DFT results

Q: What does TASK give for a neutral Ge vacancy in AgBGeO4 (I-4) (28-atom cell)?
A: The total magnetization of the cell is 4 Bohr magnetons and the largest atomic spin magnetic moment is 0.536 Bohr magnetons.

Task: estimate the DFT-HSE06 result for Ti incorporated on the Sc sublattice in NiAs-type scandium monotelluride (P63/mmc) (1 in 18).
Answer: total magnetization of the cell 2.195 Bohr magnetons and largest atomic spin magnetic moment 1.605 Bohr magnetons

Task: estimate the DFT-r2SCAN result for Hg incorporated on the Al sublattice in monoclinic AlH6IO4 (C2/c) (1 in 4).
Answer: total magnetization of the cell 1 Bohr magnetons and largest atomic spin magnetic moment 0.200 Bohr magnetons

Q: What does DFT (LDA) give for Br incorporated on the Se sublattice (site 3 of 4) in trigonal In8SSe4Te3 (P3m1) (1 in 12) (remark: doubtful)?
A: The total magnetization of the cell is 0.000 Bohr magnetons and the largest atomic spin magnetic moment is 0.000 Bohr magnetons.

Task: estimate the r2SCAN+rVV10 result for a neutral Ni vacancy (site 3 of 3) in orthorhombic CrNi5Rh2 (Pbam) (32-atom cell) (remark: doubtful: the cells may be in different spin or electronic states, so their differences needn't come from the stated change).
Answer: total magnetization of the cell 19.5 Bohr magnetons

Task: estimate the SOGGA result for Pb incorporated on the Ga sublattice in monoclinic Ga2O7Si2 (P21/c) (1 in 8).
Answer: total magnetization of the cell 0.999 Bohr magnetons and largest atomic spin magnetic moment 0.276 Bohr magnetons

Task: estimate the DFT-PBEsol result for a neutral native Cs interstitial in trigonal Cs2IrO6Pd (P-3m1) (30-atom cell) (remark: not the ground state; doubtful: the moment doesn't fit the electron count, so bands are partly filled on this k-mesh).
Answer: total magnetization of the cell 2.254 Bohr magnetons and largest atomic spin magnetic moment 1.042 Bohr magnetons

Q: What does DFT-r2SCAN give for Al incorporated on the Ge sublattice (site 3 of 3) in orthorhombic Ge3O8Sn (Pmmm) (1 in 9) (remark: doubtful)?
A: The total magnetization of the cell is 0.336 Bohr magnetons and the largest atomic spin magnetic moment is 0.051 Bohr magnetons.